First-principles data

r2SCAN meta-GGA run on PtSi15B8P8(111) surface in C2 (remark: perhaps lowered by a distortion) finished: surface energy per unit area = 1.39 J/m²
r2SCAN meta-GGA run on Fe2VSi in Fm-3m, (110) surface finished: meta-GGA (r2SCAN) adsorption energy for *O = -1.506 eV
HSEsol run on Cs16Ag8Sc7AlBr48 in Fm-3m finished: cell volume per atom = 32.1 Å3/atom
r2SCAN+rVV10 run on SrMgIn3 in I-4m2 finished: bulk modulus K = 44 GPa